First-principles data

compound & space group & method & net magnetic moment μ [Bohr magnetons per atom] \\
\hline
BaPt & P6$_{3}$/mmc, hexagonal & r2SCAN+rVV10 & 0.00 \\
CoRh$_{2}$ & Cm, monoclinic & r²SCAN & 1.10 \\
Sr$_{3}$SnTe$_{4}$ & Pm$\bar{3}$m, cubic & r2SCAN+rVV10 & 0.00 \\
BiSb$_{3}$SiTe$_{3}$ & C2/m, monoclinic & r2SCAN+rVV10 & 0.00 \\